First-principles data

1. InGaZnO4 in a low-density amorphous state at 4.75 g/cm³, O atom (bonded to 1 In, 2 Ga and 1 Zn at 1.89 to 2.27 Å), no defects, quench #3: LAK on r²SCAN geometries (remark: such values missed their lab check; a learned potential made the glass) C_Q(¹⁷O) -3.18 MHz
2. Si(100)-(2×1):Cl with one Cl on each dimer atom, etch step (*Si)SiCl3 + HCl(g) → *SiH + SiCl4(g) (HCl breaking the last Si-Si back bond; once the site has reacted with 2 HCl), cell area 1.18 nm²: ωB97M-V//r²SCAN+rVV10 (remark: not checked against measurements; includes the strain of a crowded layer) E_ads before reaction (negative = bound) -0.17 eV